Computed values

With CCSD(T)//ωB97X-D3(BJ), we obtain for gaseous NbF (name: niobium monofluoride) (remark: not checked against measurements) a vertical ionization energy of 7.40 eV, an adiabatic ionization energy of 7.39 eV and a vertical electron affinity of 1.03 eV.
Calculations on gaseous Ge(CH2tBu)Cl3 (name: trichloro(neopentyl)germane) with PBE0-D3(BJ)//ωB97X-D3(BJ) (remark: not checked against measurements) yield a vertical ionization energy of 10.25 eV, an adiabatic electron affinity of 1.26 eV and an anion vertical detachment energy of 3.04 eV.
Calculations on gaseous InMe2(SH) (name: dimethyl(sulfanyl)indium) with B2GP-PLYP-D3(BJ)//ωB97X-D3(BJ) (remark: not checked against measurements) yield a vertical ionization energy of 9.17 eV, an adiabatic ionization energy of 8.51 eV, an adiabatic electron affinity of 0.57 eV and an anion vertical detachment energy of 1.39 eV.
Calculations on gaseous GeMe2(NH2) (name: amidodimethylgermanium) with CCSD(T)//ωB97X-D3(BJ) (remark: not checked against measurements) yield a vertical ionization energy of 6.99 eV, an adiabatic ionization energy of 5.95 eV, a vertical electron affinity of 0.59 eV, an adiabatic electron affinity of 1.28 eV and an anion vertical detachment energy of 2.02 eV.
With CCSD(T)//ωB97X-D3(BJ), we obtain for gaseous Sn(OH)2 (name: dihydroxotin) (remark: not checked against measurements) a vertical ionization energy of 9.96 eV, an adiabatic ionization energy of 9.57 eV, a vertical electron affinity of 0.31 eV, an adiabatic electron affinity of 0.52 eV and an anion vertical detachment energy of 0.84 eV.
Calculations on gaseous SeBr (name: selenium monobromide) with PBE0-D3(BJ)//ωB97X-D3(BJ) (remark: not checked against measurements) yield a vertical ionization energy of 9.13 eV, an adiabatic ionization energy of 9.06 eV, a vertical electron affinity of 2.25 eV, an adiabatic electron affinity of 2.35 eV and an anion vertical detachment energy of 2.44 eV.
Calculations on gaseous Si(OH)4 (name: tetrahydroxysilane) with PBE0-D3(BJ)//ωB97X-D3(BJ) (remark: not checked against measurements) yield a vertical ionization energy of 11.38 eV and an adiabatic ionization energy of 10.71 eV.
With CCSD(T)//ωB97X-D3(BJ), we obtain for gaseous PbI2 (name: lead diiodide) (remark: not checked against measurements) a vertical ionization energy of 8.86 eV, an adiabatic ionization energy (the cation is rearranged) of 8.62 eV and an adiabatic electron affinity of 1.98 eV.